Calculated properties

| compound | symmetry | functional | formation energy from the elements [eV atom⁻¹] |
|---|---|---|---|
| KCdP | P63/mmc | PET-OMAD-S (machine-learned potential) | -0.35 |